Calculated properties

monoclinic La6 S3 Se2 Si1 in C2/m by r²SCAN+rVV10 -> elastic constant (C44) 79.3 GPa, elastic constant (C55) 33.6 GPa, elastic constant (C66) 29.0 GPa, elastic constant (C15) 23.5 GPa, elastic constant (C25) -12.0 GPa, elastic constant (C35) -10.5 GPa